Computed values

H-terminated Si(100)-(2×1) (one H per dimer atom), band of the Si-H stretch of SiH bonded to three Si (the 2nd highest in wavenumber of 3 such; 2 modes per cell) at the reacting site after the step Si-H* + Ir(acac)3 → Si-Ir(acac)2* + Hacac, simulation cell of 1.2 nm² by r²SCAN+rVV10 (remark: not checked against measurements; the product may have lower forms) → surface-normal component of the infrared intensity per cell 16 km/mol
hydroxylated α-cristobalite SiO2(101) (single silanols, 4.9 OH/nm²), band of the Hf-Cl stretch of Cl bonded to Hf (the higher in wavenumber of 2 such; one mode per cell) at the reacting site after the step O-HfCl3* + N2H4 → O-HfCl2(NHNH2)* + HCl (earlier: HfCl4 binds at O-H and loses Cl as HCl), simulation cell of 1.6 nm² by r²SCAN+rVV10 (remark: not checked against measurements; the product may have lower forms; less sure, as it couples to atoms that were held) → surface-normal component of the infrared intensity per cell 23 km/mol
amorphous InGaZnO4 with 6.9 OH per nm², band of the bend of OH bonded to Ga and In (one mode per cell) at the reacting site after the step O-HfCl3* + H2O → O-HfCl2(OH)* + HCl (earlier: HfCl4 binds at O-H and loses Cl as HCl), 1.2 nm² cell by DFT-PBEsol (remark: not checked against measurements; one small patch, and a learned potential made the glass; other bonds also changed, which the equation doesn't show; the product may have lower forms) → surface-normal component of the infrared intensity per cell 4.0 km/mol
hydroxyl-covered (0001) face of alpha-Al2O3 with 15.3 bridged OH groups/nm², band of the bend of OH bonded to two Al (the highest in wavenumber of 4 such; one mode per cell) at the reacting site before the step Ru(chd)(CO)3 → Ru(chd)(CO)2* + CO (chd = 1,3-cyclohexadiene), simulation cell of 1.4 nm² by DFT-PBEsol (remark: not checked against measurements; rough, from few k-points) → total in-plane IR intensity per cell (both components added) 84 km/mol
HfO2(-111) (monoclinic, clean surface), band of the symmetric Hf-F stretch of F bonded to two Hf (mixed with the Hf-F stretch of F bonded to Hf and Mo; one mode per cell) at the reacting site after the step MoF6 → MoF5* + F*, simulation cell of 1.3 nm² by r²SCAN+rVV10 (remark: not checked against measurements; other bonds also changed, which the equation doesn't show; the product may have lower forms; less sure, as it couples to atoms that were held) → surface-normal component of the infrared intensity per cell 15 km/mol
β-Si3N4(0001) with 6.0 NH2 and 6.0 NH per nm², band of the wag of NH2 bonded to Hf and Si (mixed with the twist of NH2 bonded to Hf and Si; the highest in wavenumber of 3 such; one mode per cell) at the reacting site before the step N-H* + N-HfCl3* → (N)2HfCl2* + HCl (earlier: HfCl4 binds at N-H and loses Cl as HCl), 1.5 nm² cell by DFT-PBEsol (remark: not checked against measurements; rough, from few k-points) → total in-plane IR intensity per cell (both components added) 68 km/mol
uncovered (111) face of iridium, band of the up-and-down vibration of H bonded to three Ir (one mode per cell) at the reacting site before the step NMe2* + H* → HNMe2 (earlier: HNMe2 dissociates at a bond to H), simulation cell of 1.0 nm² by r²SCAN+rVV10 (remark: not checked against measurements) → surface-normal component of the infrared intensity per cell 0.0 km/mol
bare Rh(111), band of the rock of CH3 bonded to C (mixed with the twist of CH2 bonded to C and Zn; the 3rd highest in wavenumber of 4 such; 3 modes per cell) at the reacting site after the step ZnEt2 → ZnEt* + Et*, 1.0 nm² cell by rev-vdW-DF2 (remark: not checked against measurements; the product may have lower forms) → surface-normal component of the infrared intensity per cell 0.9 km/mol